{"formula": "Hf2Si2O5N2 (amorphous)", "case": "reaction Hf-N + H2 → Hf-H + H-N of one molecule with one Hf-N bond, at one 2.01 Å bond picked for a low transition state, with the attacked Hf bonded to 3 O and 2 N, and the leaving N to 4 Hf at angles of 96°, 103° and 151° to the bond, before the molecule comes", "xc": "r2SCAN+rVV10", "remark": "a learned potential made the glass", "Bader charge on Hf at the site of attack [e]": 2.42, "Bader effective charge of the departing N atom [e]": -1.72}